When the etch step (*O)SiF3 + HF(g) → *OH + SiF4(g) (HF breaking the last Si-O back bond, with a neighbouring group of the surface as the proton's relay; once the site has reacted with 2 HF) on a-SiO2 with a free-OH surface coverage of 1.4 groups/nm² (scission of the 1.59 Å bond at the Si with starting bonds Si-F 1.56, 1.57, 1.58 Å and Si-O 1.59 Å, in-plane cell area 1.45 nm²) is calculated with RPBE//r²SCAN+rVV10 (remark: r2SCAN+rVV10 missed its lab check on barriers; a lower path may exist; one patch of a glass that a learned potential made; one site of one small amorphous model; the surface is metastable, as it has a lower form), the activation barrier (from the adsorbed state) is 2.01 eV, the transition-state energy (relative to the separated reactants) is 1.79 eV and the reverse barrier (from the adsorbed products) is 1.84 eV.

When the etch step HCl(g) → Cl (on 1 Al) + H (on 3 Al) (HCl breaking its H-Cl bond) on clean Al(111) surface (periodic surface cell, 1.10 nm² in area) is calculated with r²SCAN+rVV10 (remark: not checked against measurements), the activation barrier (from the adsorbed state) is 0.24 eV, the transition-state energy (relative to the separated reactants) is 0.06 eV and the reverse barrier is 1.21 eV.

When the reaction S (adatom) + Si (top layer) → S (top layer) + Si (adatom) (an adatom's exchange into the top layer) on clean Si(001) 2×1 (slab model with a 2.36 nm² lateral cell) is calculated with RPBE//r²SCAN+rVV10 (remark: not checked against measurements; a bare dimer is flat rather than buckled in some state; its electronic state is in doubt), the activation barrier is 1.85 eV and the reverse barrier is 0.82 eV.

When the reaction SiH4(g) + Cl* → H* + SiH3Cl(g) (exchange with a surface group; the two bonds swap partners) at a surface Ge atom next to Ge on Cl-covered Si(001)-2×1 (2.36 nm² cell) is calculated with HSE06-D3(BJ)//r²SCAN+rVV10 (remark: not checked against measurements; a higher saddle may lie on the way; other bonds change too; the saddle covers only a later part of the step), the activation barrier (from the adsorbed state) is 1.35 eV, the transition-state energy (relative to the separated reactants) is 1.17 eV and the reverse barrier (from the adsorbed products) is 1.37 eV.

We ran ωB97M-V//r²SCAN+rVV10 on the reaction C2H5* → H* + C2H4(g) (β-hydride elimination; the group's β H atom goes to the C atom that bore the alkyl) at two neighbouring top atoms (C-C2H5 and C-H) on otherwise H-passivated 4H-SiC(000-1) (slab model with a 0.98 nm² lateral cell) (remark: not checked against measurements; a lower path may exist) and found that its activation barrier is 4.45 eV and its reverse barrier (from the adsorbed products) is 3.73 eV.

We ran ωB97M-V//r²SCAN+rVV10 on the reaction NH2* + Si(OH)(OtBu)3 → C12H27O4Si* + NH3 (Si(OH)(OtBu)3 = tris(tert-butoxy)(hydroxy)silane) on amorphous Si3N4 with 4.3 NH2 and 4.3 NH per nm² (1.16 nm² cell) (remark: r2SCAN+rVV10 missed its lab check on barriers; a lower path may exist; crowded by its periodic images; its edge-sharing tetrahedra may be unusually reactive; one patch of a glass that a learned potential made; the slab has a lower form) and found that its activation barrier (from the adsorbed state) is 1.13 eV and its transition-state energy (relative to the separated reactants) is -0.38 eV.

When the etch step (*Si)2(*SiH)SiBr + H2O(g) → (*Si)2SiBr(OH) + *SiH2 (H2O breaking the Si-Si dimer bond) on H-Si(100) surface (2×1, 1 H on each dimer atom) (simulation box with 1.18 nm² in-plane area) is calculated with rev-vdW-DF2//r²SCAN+rVV10 (remark: r2SCAN+rVV10 missed its lab check on barriers), the activation barrier (from the adsorbed state) is 1.42 eV, the transition-state energy (relative to the separated reactants) is 1.15 eV, the reverse barrier is 1.84 eV and the overall barrier (largest rise from any state to a later one) is 1.42 eV.

When the ligand transfer F* + TiCl4 → Cl* + TiFCl3, which hands Cl to a top Al atom (originally bonded to 3 O and 3 F) on fluorinated alpha-Al2O3(0001), 15.3 F/nm² (periodic surface cell, 1.37 nm² in area) is calculated with HSE06-D3(BJ)//r²SCAN+rVV10 (remark: r2SCAN+rVV10 missed its lab check on barriers; a surface atom is also pulled from its site), the activation barrier (from the adsorbed state) is 2.55 eV, the transition-state energy (relative to the separated reactants) is 2.06 eV and the reverse barrier (from the adsorbed products) is 0.70 eV.